Simulation summary

HSE06 predicts that a nearest-neighbor Y<sub>Al</sub>–Zn<sub>Al</sub> pair in α-aluminium oxide in R-3c (charge +2, spin 3/2, about C1 symmetry, nucleus: O with 3 Al at 1.91 to 2.13 Å, with the most spin) (remark: the ground state is unsure) has a principal ¹⁷O hyperfine value (smallest in size) of 21.1 MHz, a principal ¹⁷O hyperfine value (middle in size) of 21.5 MHz, a principal ¹⁷O hyperfine value (largest in size) of -92.8 MHz and a core-polarization part of the isotropic ¹⁷O hyperfine coupling of 32.3 MHz.

HSE06 gives Lu on Hf's site next to Ti on Hf's site in monoclinic HfO2 in P21/c (charge +2, spin 3/2, about C1 symmetry, nucleus: O with 2 Hf at 2.12 to 2.23 Å and 1 Lu at 2.29 Å, 5.08 Å from the atom with the most spin) a principal ¹⁷O hyperfine value (smallest in size) of 24.1 MHz, a principal ¹⁷O hyperfine value (middle in size) of 24.8 MHz, a principal ¹⁷O hyperfine value (largest in size) of -94.9 MHz and a core-polarization part of the isotropic ¹⁷O hyperfine coupling of 33.9 MHz.

HSE06 gives Os on Zr's site in monoclinic ZrO2 in P21/c (charge 0, spin 1, about C1 symmetry, nucleus: O with 1 Os at 2.04 Å and 2 Zr at 2.11 to 2.18 Å, 2.04 Å from the atom with the most spin) a principal ¹⁷O hyperfine value (smallest in size) of 2.78 MHz, a principal ¹⁷O hyperfine value (middle in size) of 4.66 MHz, a principal ¹⁷O hyperfine value (largest in size) of -10.5 MHz and a core-polarization part of the isotropic ¹⁷O hyperfine coupling of 2.87 MHz.